Calculated properties

An atomically thin sheet of rhombohedral Sb$_2$Se$_2$Te (R3m) (number of layers: 1) was studied in r2SCAN+D3(BJ) (remark: doubtful), where its ionization potential (IP) equals 5.61 eV.
A slab cut parallel to the (010) plane of PtNiSi$_2$ (roughly 12 angstroms thick, using the ordered phase's crystallographic axes) was studied in LDA, where its theoretical band gap equals 0.00 eV.
A slab cut parallel to the (001) plane of AgCl (~11 Å thick) was studied in PBE+D3, where its conduction band minimum below the vacuum level equals 4.48 eV.
A neutral As vacancy defect in tetragonal BaZnAsF (P4/nmm) (32-atom supercell, referenced to the pure elements) was studied in PBEsol (remark: doubtful), where its defect formation energy equals 2.41 eV.
Within PBEsol+D3, S substituting for Br in a sheet of CdBrI (under -0.8% of biaxial strain in its plane, 1 in 12) (remark: doubtful) is found to have a workfunction of 6.59 eV.
A neutral Br-on-Pb antisite (site 2 of 3) in PbBr2 (P3m1) (36-atom cell) was studied in r2SCAN+rVV10, where its average displacement of first-nearest-neighbor atoms away from the defect site equals 0.090 Å and its max. displacement of host atoms equals 0.630 Å.
tetragonal FeCoNiAl(110) surface (P4mm) (6.1 Å thick layer) was studied in PBEsol, where its workfunction equals 4.85 eV.
monoclinic RbAuCl$_3$ (C2/m) was studied in revTPSS, where its m$_h$* (harmonic average over directions) equals 0.569 mₑ.
Within PBE, In substituting for Ge in Cu2GeSe3 (Cm) (1 in 5) is found to have a DOS within ~0.4 eV of E$_F$ of 0.239 states/eV per atom.
Within revPBE, Sb substituting for Si in Ca2Mg3Si (R-3m) (1 in 4) (remark: doubtful: it includes the strain energy of another functional's geometry) is found to have a substitution energy E$_{sub}$ of -1.13 eV.
monoclinic Sn$_3$SiO$_8$ (C2) was studied in rigid-ion Morse (force field), where its Θ$_D$ (elastic) equals 474.2 K.
ThCr2Si2-type BaPd2As2 (I4/mmm) was studied in LDA (remark: doubtful: it includes the strain energy of another functional's geometry), where its ΔE$_f$ equals -0.81 eV per atom.
Within PBEsol, orthorhombic Cd$_2$SnO$_4$ is found to have a polycrystalline shear modulus in the Voigt-Reuss-Hill approximation of 47.46 GPa and a Hill-averaged Young's modulus of 128.7 GPa.
Within PBEsol, S substituting for O in cubic SrTiO3 (Pm-3m) (1 in 24) is found to have a mean dopant-site bond length (CN = 2) of 2.215 Å and a relative change in volume per atom of 3.403 %.
Sn substituting for Sb in K3SbSe4 (R3c) (1 in 4) was studied in PBEsol+D3(BJ) (remark: doubtful: the moment doesn't fit the electron count, so bands are partly filled on this k-mesh), where its theoretical largest E$_g$ near the Fermi energy equals 1.252 eV and its theoretical energy of the lowest unoccupied state relative to the highest occupied state equals 0.000 eV.
Within PET-OMAD-S (machine-learned potential), neutral antisite Se on the S sublattice (site 1 of 6) in trigonal TiMoS$_3$Se (P3m1) (36-atom supercell, referenced to the pure elements) (remark: doubtful: it includes the strain energy of another functional's geometry) is found to have a defect formation energy of 0.37 eV.
Within r2SCAN+rVV10, an atomically thin sheet of orthorhombic Sb$_2$S$_2$BrI (Pmn2$_1$) (number of layers: 2) is found to have a conduction band minimum below the vacuum level of 3.94 eV.
monoclinic NbBr$_4$ (C2/m) was studied in PBE+D3(BJ), where its ΔE$_f$ equals -1.13 eV per atom.
Within PBEsol, an atomically thin sheet of Ga$_6$Te$_3$Se$_2$S is found to have a mean 2D Young's modulus of 64.52 N/m.
γ-Ge$_3$N$_4$ (Fd$\bar{3}$m) was studied in HSE06@PBE, where its theoretical band gap equals 3.35 eV.
rock salt LuN(001) surface (7.1 Å thick layer) was studied in PET-MAD-S 1.6 (machine-learned potential), where its surface energy per unit area equals 1.54 J m⁻².
Within r2SCAN+D3(BJ), orthorhombic Li$_2$Mg(100) surface (Cmcm) (7.3 Å thick layer) is found to have a DOS within ~0.2 eV of E$_F$ of 0.614 states/eV per atom.
orthorhombic SrI$_2$(100) surface (Pnma) (6.3 Å thick layer) was studied in PET-OMAD-S (machine-learned potential), where its surface energy per unit area equals 0.07 J m⁻².
The (111) surface of Ni (Fm-3m) (6.0 Å film) was studied in WC (remark: doubtful), where its magnetization M equals 0.71 μB per atom.
A slab cut parallel to the (110) plane of HfSi$_2$ (around 11 angstroms thick, outermost hafnium swapped out for zirconium) was studied in PBEsol, where its DOS within ~0.2 eV of E$_F$ equals 0.361 states/eV per atom.
Within SCAN, Ni substituting for Co in Heusler FeCo2Ge (Fm-3m) (1 in 16) (remark: doubtful: it includes the strain energy of another functional's geometry) is found to have a substitution energy E$_{sub}$ of 0.46 eV.
tetragonal HfZr$_2$N$_3$(001) surface (I4/mmm) (6.9 Å thick layer) was studied in PBE, where its surface energy per unit area equals 1.42 J m⁻².
Within r2SCAN, cubic KSrNbPO$_6$ (F$\bar{4}$3m) is found to have a DOS within ~0.4 eV of E$_F$ of 0.400 states/eV per atom.
Within HSE06@PBE, a sheet of Ta2Mo2O11 (R-3m) (2 layers) is found to have a conduction band minimum below the vacuum level of 5.39 eV.
Within PBE+D3(BJ), the (010) surface of SnGeSiN4 (P21/m) (4.7 Å film) is found to have an ionization potential (IP) of 5.78 eV.
Within r2SCAN, orthorhombic ZrPtSi$_2$(010) surface (Pmc2$_1$) (13.8 Å thick layer) is found to have a workfunction of 3.00 eV.
triclinic Mg$_4$Sn$_2$SiGeN$_8$ (P1) was studied in PBEsol, where its effective mass of electrons equals 0.21 mₑ.